{"compound": "Cl-terminated Si(100)-(2×1) (one Cl per dimer atom)", "system": "Xe atom (no bond to the surface) of reacted XeF2 (split into Xe (with no bond to the surface) and 2 × F (on Si)), coverage 0.85 per nm²", "method": "r2SCAN+rVV10", "remark": "other products may be lower", "height along the surface normal, measured from the adsorbate-free slab's topmost heavy atom [Å]": 3.0}
{"compound": "a-SiO2 (4.1 OH/nm²)", "system": "reaction O-H* + HfCp2Me2 → O-Hf(C5H5)2Me* + CH4 (HfCp2Me2 = bis(cyclopentadienyl)dimethylhafnium) at a full inhibitor layer of acetic acid (bound by AcOH + OH* → C2H3O2* + H2O; 3.4 per nm²), less one molecule per cell,, 1.45 nm² cell, gas at 10 Pa", "method": "transition-state theory on HSE06-D3(BJ)//r2SCAN+rVV10", "remark": "not checked against measurements; one patch of a glass that a learned potential made; the slab has a lower form; with estimated vibrations", "log10 of the site-normalized net reaction rate in s⁻¹ at 150 °C, with competing channels neglected": -0.9, "log10 of the site-normalized net reaction rate in s⁻¹ at 250 °C, with competing channels neglected": -1.1, "log10 of the site-normalized net reaction rate in s⁻¹ at 350 °C, with competing channels neglected": -1.2}
{"compound": "aqueous equilibrium [MoO3(OH)]⁻ + C6H5NO2 ⇌ [MoO3(C6H4NO2)(H2O)]⁻", "system": "ligand, in any protonation state: picolinate", "method": "ωB97M-V/SMD//B3LYP-D4 with no outer waters", "remark": "not checked against measurements, and ωB97M-V/SMD's mean absolute error on binding constants is 8.1 log units", "common logarithm of the reaction equilibrium constant at 25 °C": 1.2, "ΔG° of reaction at 25 °C [kJ mol⁻¹]": -7.0}
{"compound": "bare Ru(0001) slab", "system": "C atom (in CH3Ga; bonded to 3 H and Ga) of reacted GaMe3 (split into CH3Ga (on Ru) and 2 × CH3 (on Ru)), coverage 0.99 per nm²", "method": "RPBE ΔSCF on r2SCAN+rVV10 geometries", "remark": "its lab check passed, but had no case like this; other products may be lower", "C 1s binding energy (referenced to the Fermi level, calibrated to one measured line) [eV]": 283.80}
{"compound": "Zn on W's site in free-standing monolayer 2H-WS2", "method": "rev-vdW-DF2", "remark": "such values missed their lab check", "(-2/-1) thermodynamic transition level above the valence band edge [eV]": 2.08, "(-2/-1) thermodynamic transition level below the conduction band edge [eV]": -0.22, "(-1/-2) transition level referenced to vacuum [eV]": -3.85}
{"compound": "SiH2I2 adsorbed on Si-terminated MnP-type RhSi(011) (axes b < a < c) precovered with 1.9 acac per nm²", "system": "1.58 nm² cell, acac: acetylacetonate", "method": "rev-vdW-DF2", "remark": "an adsorbed state may be short-lived; it may split as it lands", "net QTAIM charge on the adsorbate [e]": 0.00, "adsorption-induced work function change [eV]": 0.30, "highest harmonic wavenumber of the adsorbate [1/cm]": 2201}
{"compound": "RuAl (ruthenium monoaluminide)", "space_group": "Pm-3m", "system": "isolated 2.95 nm thick (110) slab, 14 atomic layers, with 7.9 O atoms/nm² adsorbed in an ordered layer on the top face, 300 K, current along [001]", "method": "r²SCAN", "remark": "not checked against measurements; magnetic here, unlike the bulk, perhaps spuriously; functionals differ widely on its moments", "ballistic conductance per width G/W at -0.2 eV relative to the Fermi level [G₀/nm]": 46.5, "ballistic conductance per width G/W at -0.1 eV relative to the Fermi level [G₀/nm]": 45.5, "ballistic conductance per width G/W at +0.1 eV relative to the Fermi level [G₀/nm]": 40.4, "ballistic conductance per width G/W at +0.2 eV relative to the Fermi level [G₀/nm]": 36.3}
{"compound": "InP (indium monophosphide)", "system": "native P interstitial (P_i), charge 0, spin 1/2, about Cs symmetry, nucleus: In with 4 P at 2.45 to 2.60 Å, 2.45 Å from the atom with the most spin", "method": "r2SCAN on HSE06 geometries", "remark": "the isotropic part lacks core polarization; in a test radical the isotropic part was over 25% off the all-electron value", "isotropic part of the ¹¹⁵In hyperfine interaction [MHz]": -83.7, "¹¹⁵In anisotropic HF coupling A_aniso (A∥ = A_iso + 2A_aniso) [MHz]": -5.44}
{"compound": "loss of hydrogen to the surface, cyclo[C(CH2CH3)(SiH2)CHCHCHCH]* → cyclo[C(CH2CH3)(SiH)CHCHCHCH]* + H*, on Ru/Si-terminated CsCl-type RuSi(110)", "method": "rev-vdW-DF2", "remark": "not checked against measurements", "reaction energy E_rxn, non-interacting separate adsorbates [eV]": 0.18}
{"compound": "the reaction AlI* → Al* + I* on Al/Ni-terminated NiAl(110)", "method": "rev-vdW-DF2", "remark": "this method puts whole depositions too far uphill", "reaction energy E_rxn, non-interacting separate adsorbates [eV]": 0.50}
{"compound": "IrF on the (111) surface of iridium precovered with 2.9 iodine atoms per nm²", "system": "1.03 nm² cell", "method": "r2SCAN+rVV10//rev-vdW-DF2", "remark": "the same calculation in rev-vdW-DF2 missed its lab check on clean surfaces", "formation energy, ΔE_form, using solid Ir, HF gas and H2 gas as references [eV]": 0.71, "change in adsorbate binding energy from the clean surface (positive = weakened, negative = strengthened) [eV]": 0.05}
{"compound": "[Ag(NO3)(H2O)3] species in an aqueous medium", "system": "distorted tetrahedral, singlet, ligand bound by 1 O; ligand, in any protonation state: nitrate", "method": "ωB97M-V/SMD//B3LYP-D4 with no outer waters", "Ag partial atomic charge (IAO) [e]": 0.77, "IAO fragment charge of the NO3 ligand [e]": -0.89, "mean IAO fragment charge per aquo ligand [e]": 0.04, "max q_IAO(H) [e]": 0.426}